Crystal & Symmetry & System & Theory & Remark & Result \\
\hline
an isolated pair of neutral Ne and Hf atoms & - & lowest electronic state found, classical scattering by the repulsive part of the potential, by centre-of-mass energy & scalar-relativistic LDA & not checked against measurements & transport cross section at 100 eV 3.21 Å²; transport cross section at 300 eV 1.92 Å²; transport cross section at 1000 eV 1.01 Å²; transport cross section at 3000 eV 0.503 Å² \\
gas-phase reaction SeMe2 + NH3 → SeMe(NH2) + CH4 & - & - & transition-state theory on PBE0-D3(BJ)//ωB97M-V & not checked against measurements; the barrier from the reactants' complex may be much higher & log10 k_eff (s⁻¹) per molecule at 100 Pa co-reactant pressure and 200 °C -35.3; log10 k_eff (s⁻¹) per molecule at 100 Pa co-reactant pressure and 300 °C -28.6; log10 k_eff (s⁻¹) per molecule at 100 Pa co-reactant pressure and 400 °C -23.8 \\
amorphous InGaZnO4 of low density (5.53 g/cm³) & - & Zn atom (bonded to 4 O at 1.89 to 2.06 Å), defect-free, quenched sample 1 & r2SCAN with semicore states & such values missed their lab check; a learned potential made the glass & C_Q (e²qQ/h) of ⁶⁷Zn -23.6 MHz \\
amorphous SiO2 with 4.1 OH/nm² & - & reaction [C4H11O2Si]* + Mo(CO)6 → [C4H11O2Si]Mo(CO)5* + CO at a full inhibitor layer of butyltrihydroxysilane (bound by Si(nBu)(OH)3 + H* → SiC4H11O2* + H2O; 2.8 per nm²), 1.45 nm² supercell, gas pressure 10 Pa & transition-state theory on optB88-vdW//r2SCAN+rVV10 & not checked against measurements; an unconfirmed saddle; one patch of a glass that a learned potential made; the slab has a lower form; with estimated vibrations & Arrhenius activation energy at 250 °C, relative to the adsorbed state 1.34 eV; log k (base 10, k in s⁻¹) for the surface reaction from the adsorbed state at 250 °C -0.5; base-10 logarithm of the reverse rate coefficient in s⁻¹ at 250 °C 8.5; base-10 logarithm of the reactive sticking coefficient, 250 °C -9.2 \\
reaction between NH3 and Zn(OH)(OZn(OH)(H2O)2)(H2O)2 in water yielding Zn(OH)(NH2)(H2O)2 and Zn(OH)2(H2O)2 & - & pure water as a continuum only, non-dissociated solutes at 1 mol/L & ωB97M-V/C-PCM//B3LYP-D4 & checked against only a few measurements & G(products) − G(reactants) at 25 °C 51.1 kJ mol⁻¹ \\
gas-phase reaction Ti(CF3)Cl3 → TiCl3 + CF3 & - & - & a collision-limit estimate on ωB97M-V//PBE0-D3(BJ) & not checked against measurements & maximum possible log10 k∞ at 200 °C, k∞ in s⁻¹ -1.0; maximum possible log10 k∞ at 300 °C, k∞ in s⁻¹ 2.5; maximum possible log10 k∞ at 400 °C, k∞ in s⁻¹ 5.0 \\
gaseous TiCl(OEt) & - & name: chloro(ethoxo)titanium & binary-encounter-Bethe (BEB) theory on Hartree-Fock orbitals with an ωB97M-V threshold & not checked against measurements; Hartree-Fock's electronic state may differ from DFT's & total ionisation cross section σ_ion for 8 eV electrons 0.0598 Å²; total ionisation cross section σ_ion for 10 eV electrons 0.250 Å²; total ionisation cross section σ_ion for 12 eV electrons 0.460 Å²; total ionisation cross section σ_ion for 15 eV electrons 1.94 Å²; total ionisation cross section σ_ion for 20 eV electrons 4.88 Å²; total ionisation cross section σ_ion for 30 eV electrons 9.05 Å² \\
otherwise H-terminated 4H-SiC(000-1) & - & reaction SiH4(g) → SiH3* + H* (dissociative adsorption) at two neighbouring top atoms (bare C and bare C), 0.98 nm² supercell & r2SCAN+rVV10 & - & ZPE shift of the initial-state adsorption energy (before reaction) 0.03 eV; zero-point correction to ΔE_rxn, from the separated reactants to the product 0.18 eV \\
a-InGaZnO (In:Ga:Zn = 4:2:3) & - & O atom (neighbours Ga at 1.91 Å (which has 4 O), Zn at 2.03 Å (4 O), In at 2.11 Å (4 O), In at 2.22 Å (5 O); 2.43 Å from the defect) at an O vacancy (charge +2; the missing O was bonded to 2 In, 1 Ga and 1 Zn; nearest metals In at 2.0 Å, Zn at 2.3 Å, Ga at 2.3 Å, In at 2.7 Å and In at 3.4 Å) & LAK ΔSCF on r2SCAN geometries & not checked against measurements; a learned potential made the glass; the structure isn't a minimum in HSE06; without the cell's charged background, about 0.2 eV higher per unit of positive charge & O 1s chemical shift in binding energy, referenced to the average of all O sites in the defect-free film 0.77 eV \\
N_S–V_S complex with the vacancy across the layer in free-standing monolayer 2H-WS2 & - & - & r2SCAN+rVV10 & such values missed their lab check & (+1/0) thermodynamic transition level above the valence band edge 0.62 eV; (+1/0) thermodynamic transition level below the conduction band edge 1.35 eV; vacuum-aligned ε(+1/0) -5.33 eV; (0/-1) thermodynamic transition level above the valence band edge 1.50 eV; (0/-1) thermodynamic transition level below the conduction band edge 0.48 eV; vacuum-aligned ε(0/-1) -4.46 eV \\
otherwise clean InP(001)-2×4 with mixed dimers & - & reaction AsH2C(CH3)3(g) + CH3* → AsHC(CH3)3* + CH4(g) (exchange with a surface group; the molecule's H atom bonds to the surface group's C atom, and the rest of the molecule stays on the surface) at a surface In atom, a neighbouring P bears H, 2.77 nm² cell & r2SCAN+rVV10 & not checked against measurements & E_ads of the unreacted molecule (negative = bound) -0.88 eV; reaction energy from separated reactants to separated products -1.27 eV; E_rxn with the gaseous product still adsorbed, relative to the separated reactants -1.41 eV; energy required to desorb the gaseous product 0.14 eV \\
gas-phase reaction PH2(tBu) → PH3 + Me2C=CH2 & - & - & ωB97M(2)//PBE0-D3(BJ) & not checked against measurements & enthalpy of activation, ΔH‡, at T = 298 K for one step 290.2 kJ mol⁻¹ \\
reaction with liquid water that breaks the Zr–N bond in a Zr(OH)3-NH2 cluster representing the oxidized surface of zirconium nitride & - & microsolvated by 3 additional waters, hydrolysis in pure water & ωB97M-V/C-PCM//B3LYP-D4 & this method missed its lab check; the metal has fewer neighbors than in many solids, so may react far more easily than its film; the metal may hold too few waters; ωB97M-V's barriers on metals are below measured ones & largest free energy barrier at 25 °C measured from the reactants or any preceding minimum 54.3 kJ mol⁻¹; log₁₀(k_TST/s⁻¹) per bond (pure H₂O, 25 °C) 3.3 \\
CsCl-type RuAl(110) under a thin melt-quenched SiOCH layer & - & layer of 57 atoms per nm², mean of 2 samples, 101 Å² surface cell & PBEsol + Boltzmann transport & the same calculation in r2SCAN missed its lab check on pure metals; a learned potential made the layer & diffuse scattering fraction 1 - p (0 for specular scattering) 0.664; resistivity size-effect coefficient per surface, Δρ × t, thick-film limit, average over current directions 7.22 μΩ cm nm; resistivity size-effect coefficient per surface, Δρ × t, thick-film limit, transport along [001] 3.52 μΩ cm nm; resistivity size-effect coefficient per surface, Δρ × t, thick-film limit, transport along [1-10] 10.92 μΩ cm nm \\
BiPbPd2 & Cm, no. 8 & r2SCAN-relaxed structure, c < a < b & PBEsol + Boltzmann transport with a constant relaxation time & the same calculation in r2SCAN missed its lab check on Hall coefficients for a constant mean free path; the mean Hall coefficient's sign depends on the scattering that is assumed & 295 K ordinary Hall coeff. (low field, avg. over directions, − for electrons, + for holes) -0.648 ×10⁻¹⁰ m³/C \\
gas-phase ion-pair process e⁻ + VO(OH)2 → VO(OH)⁺ + OH⁻ + e⁻ & - & - & PBE0-D3(BJ)//ωB97X-D3(BJ) & not checked against measurements & thermochemical onset at 0 K 11.13 eV \\